crystal & system & functional & remark & result \\
\hline
OH-terminated amorphous InGaZnO4 (6.9 OH nm⁻²) & band of the Si-C stretch of CH3 bonded to Si (mixed with the rock of CH3 bonded to Si; 2 modes per cell) at the reacting site after the step O-H* + O-SiMe2(NMe2)* → (O)2SiMe2* + HNMe2 (earlier: SiMe2(NMe2)2 binds at O-H and loses NMe2 as HNMe2), 1.2 nm² supercell & rev-vdW-DF2 & such values missed their lab check in r2SCAN+rVV10; one small patch, and a learned potential made the glass; the product may have lower forms & intensity-weighted band center in the harmonic approximation 648 cm^-1 \\
water-induced Si–Br bond scission in the Si(SiH3)3–Br cluster model of post-halogen-etch Si in aqueous media & pure water, 2 explicit water molecules added, via the associative pathway & PBE0-D3(BJ)/SMD//B3LYP-D4 & this method missed its lab check; no saddle was found, so a constrained structure stands in for it & Gibbs free energy of the first transition state (Si-O bond formation) relative to the separated reactants at 25 °C 26.9 kJ mol⁻¹ \\
(101)-oriented alpha-cristobalite SiO2 with 4.9 Q3 Si-OH surface sites per nm² & band of the bend of OH bonded to Si (mixed with the Si-O stretch of OH bonded to Si; motion of the slab's own bonds; the higher in wavenumber of 2 such; 2 modes per cell) at the reacting site before the step O-SiMe3* + AlMe3 → O-AlMe2* + SiMe4 (earlier: SiMe3(NMe2) binds at O-H and loses NMe2 as HNMe2), 1.6 nm² supercell & rev-vdW-DF2 & such values missed their lab check in r2SCAN+rVV10 & intensity-weighted band center in the harmonic approximation 965 cm^-1 \\
In-Ga-Zn oxide (amorphous, 1:1:2 metal atomic ratio) & In atom (bonded to 5 O; 3.17 Å from the defect) at an O vacancy with one H 2.1 Å away (charge -1; as H on metal; the missing O was bonded to 2 Ga and 1 Zn; the metals nearest to the vacant site are Ga at 1.4 Å, Ga at 1.4 Å, Zn at 2.1 Å, In at 3.1 Å and Zn at 3.1 Å) & HSE06 on r2SCAN geometries & such values missed their lab check, which had only other elements; a learned potential made the glass; metals trap two of the electrons, and in HSE06 such forms are almost never as stable as charge +1; the sign means little, as η is near 1 & C_Q (e²qQ/h) of ¹¹⁵In -207 MHz \\
reaction IrCp(CO)2* → Ir(cyclo[CCHCHCHCH])(CO)2* + H* on Ir(111) precovered with 1.2 (Cp) per nm² & 1.61 nm² surface supercell & rev-vdW-DF2 & this method missed its lab check on clean surfaces' barriers & apparent activation barrier, referenced to the gas-phase reactant -2.60 eV; change in apparent activation energy relative to the clean surface, both measured from the gas phase 0.26 eV \\
subsurface O interstitial at the Al-terminated NiAl(100) surface & O coverage 4.5 atoms/nm² (3 per cell), most weakly bound atom at its most stable site 2.15–4.3 Å below the surface, the rest staying adsorbed & BEEF-vdW on rescaled rev-vdW-DF2 geometries & the same calculation in rev-vdW-DF2 missed its lab check on pure metals; the layer reconstructs the surface, and other reconstructions may be lower; metastable, as a structure with a displaced host atom lies lower & E − E(O on surface) 3.18 eV \\
gaseous InEt(hmds) & name: (bis(trimethylsilyl)amido)(ethyl)indium & G0W0@ωB97X-D3(BJ)//ωB97X-D3(BJ) & not checked against measurements & electron binding energy of occupied level 1, numbered downward from the highest with degenerate levels taken together 7.0 eV; electron binding energy of occupied level 2, numbered downward from the highest with degenerate levels taken together 8.5 eV; electron binding energy of occupied level 3, numbered downward from the highest with degenerate levels taken together 8.8 eV; electron binding energy of occupied level 4, numbered downward from the highest with degenerate levels taken together 8.9 eV; electron binding energy of occupied level 5, numbered downward from the highest with degenerate levels taken together 9.5 eV; electron binding energy of occupied level 6, numbered downward from the highest with degenerate levels taken together 10.6 eV \\
gaseous Hf(SiH3)(NMe2)3 & name: tris(dimethylamido)(silyl)hafnium & binary-encounter-Bethe (BEB) theory on Hartree-Fock orbitals with an ωB97M-V threshold & not checked against measurements & electron-impact ionization rate constant (Maxwellian EEDF, T_e = 2 eV) 1.1e-15 m³/s; electron-impact ionization rate constant (Maxwellian EEDF, T_e = 3 eV) 7.8e-15 m³/s; electron-impact ionization rate constant (Maxwellian EEDF, T_e = 5 eV) 4.6e-14 m³/s; electron-impact ionization rate constant (Maxwellian EEDF, T_e = 10 eV) 2.2e-13 m³/s \\
isolated Mo adatom on Al(111) with 25% Mn in the top layer & - & GGA-PBEsol & the same calculation in r2SCAN+rVV10 missed its lab check on metal adatoms; the added element's arrangement is assumed; one such structure, met by chance & E_ad from the free atom, after surface incorporation or rearrangement -6.630 eV \\
hydrolytic Si–H bond scission in Si(SiH3)2F–H promoted by the acid H3O⁺ in aqueous solution (silicon cluster model) & 3 extra explicit H2O, [etchant] = 1 M, associative pathway & PBE0-D3(BJ)/SMD//B3LYP-D4 & this method missed its lab check; no saddle was found, so a constrained structure stands in for it; probably too high, as the hydronium must stay beside the bond & Gibbs free energy of the first transition state (Si-O bond formation) relative to the separated reactants at 25 °C 75.9 kJ mol⁻¹ \\
amorphous indium zinc oxide with an atomic In:Zn ratio of 1:3 & O atom (neighbours Zn at 1.95 Å (which has 4 O), Zn at 1.97 Å (4 O), Zn at 2.14 Å (4 O), In at 2.19 Å (5 O); 2.58 Å from the defect) at interstitial H (charge -1; as H on metal; nearest metals Zn at 1.7 Å, Zn at 1.8 Å, Zn at 2.4 Å, Zn at 3.0 Å and Zn at 3.3 Å) & HSE06 ΔSCF on r2SCAN geometries & not checked against measurements; a learned potential made the glass; it may ionize in a larger cell; usually not the lowest form at this charge; without the cell's charged background, about 0.2 eV higher per unit of positive charge & O 1s XPS binding energy shift vs. the mean over O atoms in the defect-free film -0.68 eV \\
(10-10) face of AlN whose topmost Al atoms each carry one NH2 and whose topmost N atoms each carry one H & band of the Al-N stretch of NH bonded to Al and Mo (mixed with the Mo-N stretch of NH bonded to Al and Mo; one mode per cell) at the reacting site after the step N-H* + MoO2Cl2 → N-MoO2Cl* + HCl, 0.9 nm² supercell & GGA-PBEsol & not checked against measurements; the product may have lower forms & surface-normal component of the infrared intensity per cell 52 km/mol \\